Relaxed structures from a DFT study of a Ga vacancy near the interface of SiO2 on the polar faces of GaN

They can include metastable forms and reference structures, such as a clean host or a free molecule. Learned potentials proposed many of the starting structures, and made any amorphous part.

A periodic cell (Ga78H6N75O73Si33, charge +3), relaxed in r2SCAN:
265
Lattice="11.4786 0 0 -0.4415 11.4701 0 0.483 -0.349 25.1699" pbc="T T T"
N 2.278 8.873 0.392
N 8.444 7.223 0.502
N 5.404 8.067 0.61
N 4.589 11.136 0.555
N 9.377 4.197 0.702
N 3.193 5.767 0.678
N 0.1 6.503 0.685
N 1.886 0.48 0.834
N 1.009 3.487 0.831
N 6.264 4.903 0.783
N 10.695 9.583 0.818
N 7.709 10.367 0.838
N 10.307 1.201 0.896
N 7.193 1.947 0.887
N 4.107 2.742 0.945
Ga 5.01 6.241 0.927
Ga 8.037 5.465 1.237
Ga 1.851 7.113 1.194
Ga 10.238 7.762 1.226
Ga 4.044 9.382 1.199
Ga 6.744 0.12 1.342
Ga 3.715 0.888 1.318
Ga 11.125 4.762 1.319
Ga 7.173 8.567 1.343
Ga 1.016 10.112 1.295
Ga 8.978 2.439 1.417
Ga 2.761 4.012 1.381
Ga 0.557 1.712 1.469
Ga 5.871 3.187 1.49
Ga 9.439 10.904 1.483
N 4.002 9.401 3.13
N 1.889 7.078 3.216
N 10.25 7.789 3.233
N 6.742 0.124 3.321
N 3.678 0.924 3.318
N 2.787 3.997 3.337
N 11.169 4.741 3.299
N 8.086 5.515 3.254
N 7.243 8.546 3.265
N 0.993 10.084 3.269
N 0.583 1.684 3.4
N 8.95 2.453 3.384
N 5.865 3.192 3.421
N 9.4 10.862 3.414
Ga 1.916 0.379 3.939
Ga 0.076 6.55 3.891
Ga 8.5 7.303 3.926
Ga 2.371 8.863 3.883
Ga 10.728 9.563 3.928
Ga 7.609 10.3 3.935
Ga 4.537 11.05 3.898
Ga 10.288 1.169 4.008
Ga 7.213 1.851 3.995
Ga 4.082 2.673 4
Ga 0.976 3.452 3.979
Ga 9.435 4.229 3.96
Ga 2.89 5.726 4.023
Ga 6.587 4.776 4.075
N 5.461 7.815 4.4
N 5.515 8.045 5.541
N 1.899 0.386 5.906
N 7.184 1.908 5.933
N 4.085 2.708 5.948
N 1 3.467 5.909
N 9.376 4.253 5.91
N 6.328 4.989 5.933
N 3.224 5.769 5.883
N 0.147 6.521 5.866
N 8.524 7.269 5.903
N 2.346 8.829 5.872
N 10.743 9.56 5.893
N 7.638 10.34 5.914
N 4.557 11.099 5.897
N 10.294 1.178 5.959
Ga 11.158 4.732 6.549
Ga 1.891 7.072 6.544
Ga 6.76 0.128 6.588
Ga 3.639 0.912 6.561
Ga 0.596 1.671 6.576
Ga 8.951 2.453 6.551
Ga 5.867 3.151 6.595
Ga 2.725 3.946 6.592
Ga 8.102 5.519 6.645
Ga 10.314 7.796 6.551
Ga 0.985 10.105 6.585
Ga 9.438 10.85 6.55
Ga 4.93 6.027 6.666
Ga 7.429 8.622 6.654
Ga 3.932 9.494 6.651
N 1.936 7.046 8.445
N 6.768 0.138 8.531
N 3.652 0.898 8.504
N 0.618 1.669 8.524
N 8.926 2.453 8.469
N 5.85 3.229 8.514
N 2.724 4.01 8.507
N 11.15 4.712 8.479
N 4.994 6.27 8.532
N 10.269 7.797 8.493
N 7.203 8.556 8.538
N 4.134 9.312 8.532
N 9.44 10.808 8.493
N 8.04 5.507 8.575
N 1.025 10.091 8.556
Ga 10.28 1.173 9.039
Ga 0.157 6.515 9.033
Ga 4.054 2.72 9.101
Ga 7.179 1.946 9.167
Ga 0.973 3.451 9.229
Ga 9.389 4.208 9.163
Ga 3.194 5.767 9.223
Ga 8.535 7.274 9.244
Ga 5.466 8.035 9.231
Ga 2.325 8.793 9.191
Ga 10.752 9.544 9.242
Ga 7.688 10.364 9.207
Ga 4.557 11.151 9.173
Ga 1.914 0.4 9.264
Ga 6.289 4.966 9.292
N 10.24 1.183 10.905
N 0.236 6.523 10.885
N 3.994 2.76 10.967
N 7.131 1.958 11.097
N 9.367 4.206 11.086
N 3.235 5.767 11.119
N 2.39 8.8 11.114
N 7.75 10.367 11.132
N 4.542 11.152 11.127
N 0.905 3.429 11.232
N 8.518 7.271 11.188
N 5.49 8.054 11.215
N 1.939 0.411 11.299
N 6.223 4.955 11.265
N 10.797 9.485 11.262
Ga 4.139 9.348 11.546
Ga 11.114 4.847 11.646
Ga 6.813 0.165 11.74
Ga 8.932 2.415 11.696
Ga 10.361 7.59 11.723
Ga 9.548 10.911 11.716
Ga 3.759 1.054 11.797
Ga 0.433 1.565 11.757
Ga 5.725 3.115 11.772
Ga 2.724 3.995 11.825
Ga 8.028 5.45 11.8
Ga 1.901 7 11.824
Ga 7.281 8.617 11.915
Ga 1.1 10.042 11.949
Ga 4.923 6.267 11.989
O 10.618 6.067 13.064
O 10.981 0.346 13.194
O 4.893 2.03 13.216
H 2.757 3.943 13.344
H 1.679 6.922 13.326
O 8.922 1.96 13.44
O 6.191 11.254 13.455
O 8.182 5.312 13.576
O 7.413 8.908 13.698
O 1.478 9.771 13.675
O 4.824 6.393 13.791
Si 9.828 0.923 14.28
Si 9.604 5.583 14.272
Si 7.081 10.328 14.431
O 8.517 11.093 14.727
Si 4.972 2.425 14.836
O 6.067 3.641 14.864
O 10.157 4.231 14.926
O 3.171 8.079 14.889
Si 2.401 9.501 14.963
O 3.568 10.644 14.95
Si 3.944 6.677 15.131
O 3.514 2.904 15.329
O 2.84 5.479 15.299
O 9.641 6.825 15.298
O 10.585 1.679 15.48
O 5.46 1.194 15.743
O 0.99 3.504 15.664
O 6.112 10.227 15.732
Si 10.904 3.21 15.938
Si 2.5 4.023 15.929
O 7.385 5.844 16.034
Si 4.749 11.077 15.988
Si 6.784 4.319 16.166
O 1.55 9.577 16.315
O 4.795 6.797 16.537
Si 8.527 6.952 16.457
O 7.909 3.296 16.699
O 8.194 8.531 16.652
O 10.503 9.883 16.848
O 5.619 4.449 17.29
O 10.355 3.375 17.465
O 2.626 4.121 17.51
Si 0.492 9.604 17.511
Si 9.027 9.658 17.49
O 4.223 10.812 17.489
O 8.112 10.979 17.676
Si 5.273 5.94 17.858
O 9.122 6.485 17.886
Si 8.825 3.208 18.047
O 0.518 8.178 18.3
O 0.9 10.805 18.539
O 6.604 6.43 18.692
O 8.587 1.824 18.824
Si 2.742 4.882 18.911
O 4.061 5.832 18.914
Si 4.877 -0.167 19.019
Si 8.01 0.325 18.986
O 9.385 9.201 19.013
O 6.418 0.292 19.137
O 8.356 4.364 19.093
Si 8.135 5.971 19.069
O 1.452 5.813 19.196
O 3.982 1.163 19.289
Si 0.987 7.31 19.584
O 2.895 3.676 19.957
O 4.032 10.052 20.001
Si 1.183 -0.124 20.063
O 1.621 1.421 20.281
Si 3.1 2.115 20.267
O 2.259 8.057 20.251
O 8.141 11.084 20.338
Si 9.425 10.111 20.36
O 8.593 6.612 20.478
O 10.692 11.102 20.513
O 11.235 7.143 20.655
Si 2.865 9.396 20.92
O 1.69 10.497 21.061
Si 9.771 7.376 21.282
O 9.46 8.955 21.484
O 3.919 2.222 21.668
O 5.334 0.045 22.278
O 3.225 8.956 22.469
Si 4.8 1.469 22.755
O 9.685 6.764 22.83
O 5.744 8.998 23.283
O 6.041 2.21 23.532
O 11.06 4.566 23.539
O 2.292 5.08 23.51
O 1.071 7.677 23.489
O 9.735 2.214 23.639
O 4.917 4.454 23.559
O 6.978 6.565 23.622
O 1.113 1.242 23.749
O 8.352 4.418 23.657
O 4.311 6.907 23.743
Si 2.234 8.741 23.737
Ga 5.601 10.726 23.719
O 7.787 -0.224 23.813
Ga 6.618 3.935 23.839
O 8.287 8.644 23.83
O 9.914 10.644 23.829
O 3.701 1.026 23.937
Ga 0.707 5.932 23.859
Si 8.536 7.067 23.919
O 1.574 10.227 23.862
Si 9.787 3.755 24.04
Si 3.745 5.405 24
Si 5.757 7.613 23.968
Ga 10.85 0.888 24.069
Si 2.297 0.298 24.235
Si 8.44 10.178 24.231
H 7.663 1.552 25.029
H 1.491 3.067 24.976
H 11.117 9.361 24.971
H 4.668 2.403 25.097

A periodic cell (Ga78H6N75O73Si33, charge +3), relaxed in r2SCAN:
265
Lattice="11.4786 0 0 -0.4415 11.4701 0 0.483 -0.349 25.1699" pbc="T T T"
N 2.272 8.861 0.401
N 8.443 7.212 0.498
N 4.589 11.145 0.567
N 9.37 4.197 0.703
N 6.24 4.91 0.737
N 3.211 5.759 0.705
N 0.099 6.495 0.703
N 5.39 8.043 0.661
N 1.883 0.472 0.838
N 1.005 3.486 0.849
N 10.688 9.573 0.826
N 7.705 10.382 0.824
N 10.307 1.199 0.903
N 7.186 1.95 0.896
N 4.1 2.743 0.955
Ga 1.859 7.081 1.239
Ga 10.23 7.745 1.241
Ga 4.037 9.378 1.163
Ga 3.71 0.899 1.326
Ga 11.113 4.754 1.348
Ga 8.009 5.45 1.263
Ga 7.175 8.561 1.304
Ga 1.012 10.101 1.298
Ga 6.745 0.133 1.368
Ga 8.972 2.444 1.429
Ga 2.757 4.022 1.428
Ga 4.987 6.249 1.363
Ga 0.559 1.717 1.485
Ga 5.869 3.216 1.515
Ga 9.437 10.901 1.482
N 3.911 9.486 3.099
N 1.881 7.049 3.242
N 10.248 7.773 3.244
N 7.354 8.585 3.207
N 6.747 0.136 3.337
N 3.672 0.908 3.321
N 11.142 4.725 3.318
N 8.061 5.495 3.262
N 4.948 6.117 3.257
N 0.996 10.08 3.274
N 0.579 1.683 3.415
N 8.95 2.443 3.389
N 5.869 3.203 3.436
N 2.758 3.981 3.37
N 9.411 10.856 3.414
Ga 0.114 6.515 3.908
Ga 2.343 8.806 3.927
Ga 10.72 9.535 3.948
Ga 1.909 0.38 3.959
Ga 10.284 1.178 4.026
Ga 7.195 1.906 4.011
Ga 4.09 2.697 4.004
Ga 0.992 3.478 3.998
Ga 9.375 4.241 3.966
Ga 6.324 5.025 3.994
Ga 3.216 5.796 3.955
Ga 8.486 7.251 3.951
Ga 7.609 10.312 3.98
Ga 4.556 11.071 3.955
N 1.892 0.38 5.916
N 7.174 1.909 5.948
N 0.992 3.459 5.934
N 9.37 4.243 5.922
N 6.306 4.993 5.94
N 3.219 5.756 5.905
N 0.126 6.518 5.885
N 8.508 7.272 5.912
N 2.34 8.827 5.891
N 10.739 9.554 5.902
N 7.633 10.322 5.93
N 4.542 11.09 5.917
N 10.285 1.163 5.972
N 4.077 2.694 5.954
N 5.427 8.036 6.179
Ga 8.937 2.45 6.547
Ga 11.144 4.73 6.54
Ga 1.902 7.039 6.507
Ga 10.27 7.79 6.545
Ga 6.752 0.124 6.577
Ga 3.647 0.892 6.557
Ga 0.591 1.669 6.574
Ga 5.86 3.207 6.564
Ga 2.744 3.986 6.559
Ga 8.053 5.507 6.608
Ga 4.977 6.246 6.577
Ga 7.205 8.549 6.59
Ga 4.096 9.32 6.567
Ga 1.006 10.084 6.577
Ga 9.41 10.822 6.554
N 1.93 7.042 8.448
N 6.768 0.13 8.532
N 3.645 0.898 8.509
N 0.61 1.664 8.53
N 8.925 2.448 8.473
N 5.848 3.218 8.51
N 2.717 4.001 8.509
N 11.147 4.71 8.49
N 10.27 7.792 8.501
N 9.438 10.808 8.502
N 8.037 5.502 8.57
N 4.982 6.252 8.575
N 7.219 8.556 8.571
N 4.119 9.319 8.572
N 1.014 10.09 8.557
Ga 10.275 1.167 9.032
Ga 0.157 6.514 9.008
Ga 7.171 1.937 9.146
Ga 4.059 2.715 9.072
Ga 9.378 4.209 9.146
Ga 2.331 8.799 9.148
Ga 4.55 11.137 9.145
Ga 1.912 0.395 9.245
Ga 0.977 3.445 9.204
Ga 3.207 5.758 9.172
Ga 8.525 7.275 9.222
Ga 5.468 8.026 9.209
Ga 10.748 9.541 9.224
Ga 7.684 10.343 9.192
Ga 6.277 4.963 9.262
N 10.239 1.184 10.905
N 0.241 6.525 10.88
N 3.993 2.757 10.956
N 7.133 1.952 11.09
N 9.374 4.201 11.082
N 3.241 5.765 11.121
N 2.385 8.807 11.103
N 7.75 10.365 11.136
N 4.544 11.156 11.118
N 0.91 3.428 11.239
N 8.524 7.264 11.19
N 5.494 8.048 11.23
N 1.937 0.411 11.296
N 6.23 4.945 11.264
N 10.795 9.485 11.258
Ga 4.149 9.349 11.509
Ga 11.114 4.843 11.637
Ga 6.806 0.163 11.728
Ga 0.43 1.561 11.749
Ga 8.927 2.412 11.69
Ga 1.908 7.018 11.744
Ga 10.355 7.601 11.707
Ga 9.541 10.911 11.708
Ga 3.758 1.044 11.772
Ga 5.73 3.112 11.755
Ga 2.731 3.984 11.783
Ga 8.028 5.447 11.787
Ga 7.278 8.613 11.907
Ga 1.09 10.051 11.933
Ga 4.949 6.272 11.974
O 10.658 6.063 13.07
O 10.978 0.339 13.196
O 4.897 2.022 13.203
H 2.788 3.992 13.32
H 1.751 6.945 13.287
O 8.922 1.959 13.438
O 6.194 11.247 13.45
O 8.21 5.297 13.564
O 7.405 8.902 13.697
O 1.46 9.757 13.664
O 4.83 6.369 13.786
Si 9.824 0.917 14.276
Si 9.626 5.578 14.264
Si 7.082 10.321 14.43
O 8.513 11.088 14.729
Si 4.972 2.411 14.818
O 3.126 8.038 14.842
O 6.065 3.628 14.859
O 10.173 4.231 14.932
Si 2.383 9.481 14.946
O 3.567 10.602 14.946
Si 3.93 6.652 15.103
O 2.81 5.454 15.238
O 3.508 2.897 15.301
O 9.641 6.824 15.286
O 10.571 1.669 15.486
O 5.435 1.177 15.733
O 0.989 3.469 15.676
O 6.109 10.221 15.73
Si 10.896 3.196 15.945
Si 2.492 4.004 15.912
O 7.37 5.849 16.011
Si 4.739 11.058 15.985
Si 6.784 4.318 16.154
O 1.543 9.544 16.303
Si 8.52 6.95 16.44
O 4.754 6.776 16.521
O 8.19 8.529 16.636
O 7.912 3.302 16.69
O 10.503 9.872 16.841
O 5.617 4.448 17.278
O 10.351 3.37 17.471
O 2.648 4.159 17.484
Si 0.488 9.587 17.507
Si 9.024 9.653 17.48
O 4.213 10.791 17.486
O 8.113 10.978 17.664
Si 5.269 5.935 17.849
O 9.115 6.476 17.865
Si 8.818 3.209 18.046
O 0.516 8.163 18.296
O 0.91 10.79 18.525
O 6.6 6.441 18.665
O 8.576 1.822 18.815
Si 2.747 4.886 18.909
O 4.065 5.835 18.916
Si 4.874 -0.173 19.011
Si 8.008 0.321 18.975
O 9.374 9.192 19
O 6.414 0.284 19.116
O 8.342 4.367 19.085
Si 8.13 5.975 19.057
O 1.456 5.809 19.199
O 3.981 1.161 19.266
Si 0.983 7.305 19.59
O 2.901 3.661 19.929
Si 1.177 -0.132 20.047
O 4.032 10.065 20.017
O 2.257 8.058 20.248
O 1.616 1.414 20.253
Si 3.096 2.1 20.252
Si 9.418 10.104 20.349
O 8.134 11.078 20.325
O 8.587 6.623 20.457
O 10.684 11.097 20.481
O 11.228 7.141 20.649
Si 2.858 9.395 20.925
O 1.68 10.495 21.054
Si 9.763 7.372 21.282
O 9.46 8.954 21.476
O 3.905 2.186 21.657
O 5.427 0.093 22.29
O 3.234 8.974 22.47
Si 4.804 1.496 22.772
O 9.668 6.756 22.816
O 5.718 8.971 23.376
O 4.907 4.464 23.496
O 11.065 4.566 23.539
O 1.102 7.643 23.475
O 9.742 2.217 23.642
O 6.009 2.269 23.557
O 8.367 4.432 23.632
O 2.311 5.036 23.566
O 6.964 6.554 23.641
O 1.12 1.22 23.741
Si 2.25 8.714 23.748
O 7.787 -0.239 23.788
O 4.276 6.907 23.766
O 8.293 8.63 23.829
O 9.917 10.647 23.821
Ga 5.598 10.708 23.757
O 3.713 0.967 23.918
Ga 6.607 4.053 23.938
Ga 0.738 5.901 23.891
Si 8.527 7.043 23.919
O 1.572 10.199 23.871
Si 9.787 3.762 24.043
Si 5.729 7.565 24.045
Ga 10.852 0.894 24.079
Si 3.762 5.39 24.073
Si 2.294 0.272 24.239
Si 8.447 10.166 24.216
H 7.654 1.575 25.039
H 1.499 3.085 24.994
H 11.118 9.343 24.977
H 4.67 2.423 25.109

A periodic cell (Ga78H6N75O73Si33, charge +3), relaxed in r2SCAN:
265
Lattice="11.4786 0 0 -0.4415 11.4701 0 0.483 -0.349 25.1699" pbc="T T T"
N 2.275 8.848 0.307
N 8.459 7.24 0.508
N 4.59 11.188 0.548
N 9.376 4.207 0.705
N 6.25 4.944 0.74
N 3.22 5.784 0.71
N 0.102 6.51 0.703
N 5.367 8.085 0.702
N 1.912 0.526 0.787
N 1.016 3.504 0.847
N 7.721 10.391 0.837
N 10.32 1.213 0.903
N 7.192 1.963 0.9
N 4.119 2.8 0.92
N 10.75 9.602 0.895
Ga 3.978 9.433 1.077
Ga 1.863 7.091 1.219
Ga 10.247 7.761 1.241
Ga 1.11 10.139 1.195
Ga 3.73 0.971 1.31
Ga 11.119 4.762 1.346
Ga 8.021 5.468 1.261
Ga 7.176 8.576 1.325
Ga 6.747 0.143 1.357
Ga 8.98 2.453 1.431
Ga 2.765 4.047 1.43
Ga 4.991 6.273 1.381
Ga 0.574 1.73 1.47
Ga 5.884 3.245 1.514
Ga 9.453 10.921 1.485
N 3.387 9.773 2.987
N 1.768 10.166 3.059
N 1.874 6.989 3.237
N 7.345 8.573 3.222
N 6.697 0.107 3.327
N 3.725 1.073 3.302
N 11.139 4.698 3.318
N 8.075 5.486 3.262
N 4.962 6.13 3.279
N 10.266 7.742 3.254
N 0.602 1.65 3.403
N 8.953 2.417 3.393
N 5.903 3.229 3.435
N 2.757 4.001 3.369
N 9.407 10.861 3.421
Ga 2.024 0.464 3.941
Ga 0.114 6.47 3.926
Ga 4.464 11.171 3.934
Ga 10.305 1.178 4.036
Ga 7.187 1.898 4.008
Ga 4.119 2.78 4.016
Ga 1.003 3.464 3.995
Ga 9.373 4.221 3.97
Ga 6.339 5.035 4.002
Ga 3.229 5.771 3.97
Ga 8.454 7.229 3.957
Ga 7.55 10.306 3.984
Ga 2.338 8.608 4.068
Ga 10.428 9.433 4.062
N 1.906 0.368 5.894
N 7.173 1.896 5.945
N 1 3.443 5.933
N 9.371 4.229 5.926
N 3.224 5.745 5.921
N 0.131 6.497 5.9
N 8.515 7.263 5.919
N 10.742 9.539 5.92
N 7.632 10.312 5.932
N 4.527 11.078 5.898
N 10.293 1.153 5.978
N 4.087 2.699 5.968
N 6.314 4.989 5.95
N 2.34 8.786 5.953
N 5.427 8.023 6.166
Ga 6.743 0.113 6.572
Ga 3.656 0.895 6.564
Ga 0.602 1.654 6.574
Ga 8.937 2.437 6.551
Ga 5.87 3.203 6.575
Ga 2.748 3.974 6.575
Ga 11.147 4.7 6.551
Ga 8.06 5.494 6.62
Ga 4.984 6.237 6.594
Ga 1.901 6.99 6.564
Ga 10.275 7.748 6.579
Ga 7.203 8.534 6.597
Ga 4.116 9.312 6.584
Ga 1.021 10.086 6.581
Ga 9.396 10.831 6.577
N 6.765 0.117 8.528
N 3.647 0.886 8.512
N 0.615 1.648 8.53
N 8.927 2.433 8.477
N 5.854 3.207 8.52
N 2.717 3.988 8.524
N 11.148 4.692 8.5
N 1.93 7.02 8.485
N 10.274 7.777 8.518
N 9.439 10.795 8.511
N 8.042 5.491 8.58
N 4.984 6.239 8.591
N 7.22 8.543 8.576
N 4.122 9.308 8.578
N 1.016 10.079 8.554
Ga 10.278 1.159 9.039
Ga 0.154 6.492 9.033
Ga 7.173 1.923 9.149
Ga 4.063 2.706 9.078
Ga 0.977 3.429 9.214
Ga 9.377 4.195 9.156
Ga 3.213 5.74 9.194
Ga 8.522 7.263 9.235
Ga 5.47 8.014 9.22
Ga 2.333 8.788 9.156
Ga 10.75 9.53 9.233
Ga 7.68 10.331 9.196
Ga 4.552 11.127 9.152
Ga 1.915 0.385 9.252
Ga 6.281 4.953 9.273
N 10.243 1.171 10.91
N 0.241 6.508 10.901
N 3.998 2.743 10.962
N 7.136 1.938 11.093
N 9.375 4.188 11.092
N 3.246 5.748 11.143
N 2.388 8.794 11.111
N 7.751 10.352 11.139
N 4.546 11.143 11.123
N 8.525 7.25 11.201
N 5.496 8.036 11.239
N 1.939 0.398 11.3
N 0.912 3.412 11.251
N 6.233 4.933 11.276
N 10.797 9.473 11.262
Ga 4.153 9.337 11.517
Ga 6.81 0.15 11.731
Ga 8.93 2.398 11.694
Ga 11.114 4.826 11.653
Ga 10.355 7.587 11.719
Ga 9.542 10.897 11.712
Ga 3.762 1.031 11.777
Ga 0.432 1.545 11.758
Ga 5.735 3.098 11.758
Ga 2.734 3.965 11.79
Ga 8.032 5.432 11.798
Ga 1.912 7.006 11.752
Ga 7.282 8.6 11.912
Ga 1.09 10.038 11.934
Ga 4.956 6.259 11.986
O 10.658 6.05 13.086
O 10.978 0.327 13.203
O 4.901 2.012 13.206
H 2.786 3.965 13.329
H 1.76 6.928 13.299
O 8.921 1.947 13.444
O 6.194 11.231 13.451
O 8.206 5.288 13.576
O 7.412 8.888 13.701
O 1.445 9.74 13.666
O 4.83 6.374 13.796
Si 9.822 0.905 14.282
Si 9.621 5.568 14.277
Si 7.083 10.306 14.43
O 8.511 11.076 14.734
Si 4.972 2.402 14.819
O 6.058 3.624 14.868
O 10.169 4.221 14.944
O 3.106 8.026 14.856
Si 2.373 9.476 14.946
O 3.565 10.589 14.927
Si 3.92 6.644 15.108
O 2.803 5.439 15.223
O 3.505 2.881 15.299
O 9.635 6.815 15.298
O 10.564 1.656 15.495
O 5.436 1.164 15.73
O 0.984 3.452 15.679
O 6.104 10.203 15.726
Si 2.487 3.991 15.904
Si 10.891 3.183 15.953
O 7.355 5.852 16.019
Si 4.736 11.045 15.971
Si 6.775 4.319 16.162
O 1.535 9.562 16.303
Si 8.509 6.949 16.445
O 4.736 6.764 16.531
O 8.18 8.53 16.635
O 7.91 3.308 16.695
O 10.486 9.884 16.826
O 5.61 4.441 17.288
O 10.348 3.361 17.479
O 2.652 4.16 17.473
Si 0.469 9.597 17.496
Si 9.011 9.66 17.472
O 4.2 10.778 17.467
O 8.096 10.982 17.657
Si 5.255 5.927 17.86
O 9.099 6.48 17.874
Si 8.812 3.21 18.052
O 0.488 8.166 18.273
O 0.884 10.796 18.521
O 6.585 6.434 18.677
O 8.563 1.823 18.819
Si 2.726 4.886 18.898
O 4.05 5.828 18.924
Si 4.856 -0.168 18.986
Si 7.989 0.323 18.969
O 9.37 9.204 18.993
O 6.394 0.291 19.101
O 8.339 4.367 19.093
Si 8.118 5.975 19.065
O 3.957 1.165 19.223
O 1.429 5.807 19.168
Si 0.96 7.304 19.562
O 2.858 3.659 19.917
Si 1.16 -0.133 20.047
O 4.012 10.075 19.997
Si 3.095 2.103 20.232
O 2.248 8.051 20.199
O 1.621 1.403 20.272
Si 9.403 10.113 20.343
O 8.111 11.075 20.319
O 8.574 6.627 20.465
O 10.663 11.115 20.482
O 11.214 7.147 20.633
Si 2.841 9.384 20.888
O 1.652 10.468 21.041
Si 9.755 7.38 21.279
O 9.451 8.963 21.47
O 3.959 2.21 21.602
O 5.455 0.113 22.269
O 3.224 8.948 22.425
Si 4.839 1.525 22.735
O 9.666 6.771 22.818
O 1.055 7.672 23.444
O 5.7 9.001 23.417
O 6.051 2.286 23.524
O 4.896 4.445 23.517
O 11.07 4.578 23.542
O 9.744 2.228 23.645
O 8.374 4.453 23.638
O 2.313 5.076 23.573
O 1.118 1.242 23.702
O 6.968 6.577 23.681
Si 2.232 8.72 23.695
Ga 5.625 10.751 23.745
O 7.819 -0.219 23.792
O 4.306 6.905 23.756
O 8.292 8.649 23.827
O 1.601 10.228 23.847
O 3.725 1.018 23.865
Ga 6.613 4.075 23.937
Ga 0.73 5.927 23.882
Si 8.536 7.065 23.931
O 9.947 10.644 23.857
Si 9.792 3.774 24.045
Ga 10.861 0.906 24.076
Si 3.771 5.404 24.079
Si 5.732 7.59 24.075
Si 2.313 0.316 24.193
Si 8.464 10.178 24.23
H 7.662 1.59 25.043
H 1.511 3.109 24.992
H 11.176 9.378 25.044
H 4.683 2.503 25.076
